First-principles data

Al2 In1 N6 Sc3 (space group C2/m), neutral Al-site vacancy, 36-atom simulation cell / DFT-LDA / calculated largest energy gap near the Fermi level: 1.524 eV / calculated occupied-unoccupied gap: 0.000 eV
Y3CuAl3Si2 (space group P31m), Ga substituting for Al, 1 in 9 / PET-OMat-S (machine-learned potential) / energy of substitution: 0.06 eV
Al1 Co2 Si2 (space group P-3m1), As at the Al position, sublattice concentration 1/6 / r2SCAN+SOC / energy of substitution: 1.45 eV
Ru3Co2 (space group P-3m1), (10-10) surface, 9.1 Å film / r2SCAN meta-GGA / electronic density of states near the Fermi level (within about 0.2 eV): 1.032 states/eV per atom / spin polarization ratio near the Fermi energy: -1.44 % / maximum atom-resolved spin moment: 2.067 μB
ordered Zr0.25Ti0.75Pd3 (space group P-3m1) / r2SCAN meta-GGA / formation enthalpy: -0.71 eV/atom
Br4 Fr1 K2 Rb1 (space group P2/m) / r2SCAN meta-GGA / average distance from Br to its 6 nearest neighbors: 3.459 angstrom
(10-10)-oriented Co3 Fe1 Y2 surface (space group P63/mmc), slab thickness = 4.4 Å / r2SCAN meta-GGA / total magnetic moment per atom: 1.10 Bohr magnetons per atom
Cs4 O4 Ru1 (space group I4/m), S at the O position, sublattice concentration 1/16 / r2SCAN meta-GGA (remark: not the ground state) / unit cell dimension c: 5.954 angstrom / average distance from the dopant atom to the nearest neighboring atom: 2.501 angstrom / relative change in mean atomic volume: 4.182 %